DFT results

When AlZnAsSe (R3m, rhombohedral) is calculated with DFT-r2SCAN, the bulk modulus is 70 GPa. When Cs3HgI5 (Pbca) is calculated with DFT-HSE06, the calculated least direct gap is 3.06 eV and the calculated band gap with spin-orbit coupling is 2.81 eV. We ran DFT-r2SCAN on Mn₆Si₂B (P6̄2m, hexagonal) and found that its formation energy is -0.2 eV per atom. We ran DFT-r2SCAN on SnTi₂O₆ (P3̄1m, trigonal) and found that its density is 5.32 g/cm³, its energy above competing phases is 45 meV/atom and its cohesive energy is 6.07 eV/atom. We ran DFT-HSE06 on Mo3Zn3N (Fd-3m) and found that its volume is 13 Å³ per atom. We ran DFT-PBEsol on Zr4CuO2 (Cmcm) and found that its calculated band gap is 0.0 eV. When Ta₈B₁₁ (Imm2, orthorhombic) is calculated with DFT-r2SCAN, the formation energy is -0.8 eV per atom. We ran DD-r²SCANH with spin-orbit coupling on SrLiB₃S₆ (Cc, monoclinic) and found that its excess of the least direct gap over the band gap by DD-r2SCANH is 0.09 eV. When K₂CdC₂O₆ (R3̄m, rhombohedral) is calculated with DFT-r2SCAN, the shear modulus is 17 GPa and the Young's modulus is 47 GPa. We ran DFT-r2SCAN on Sr3Ta4O12 (Im-3m) and found that its magnetic moment is 0.0 μB per atom. We ran DFT-r2SCAN on BaLaCu10 (Pmmm) and found that its resistivity times mean free path is 14.7 10⁻¹⁶ Ω m², its resistivity times mean free path, along the best axis is 9.8 10⁻¹⁶ Ω m², its resistivity times mean free path, along the worst axis is 20.6 10⁻¹⁶ Ω m² and its spin polarisation of the current, negative for the minority spin is 0.00 %. When SnCa₃Te₄ (R3̄m, rhombohedral) is calculated with DFT-HSE06, the calculated least direct gap is 1.92 eV, the density is 4.77 g/cm³ and the energy above competing phases is 24 meV/atom.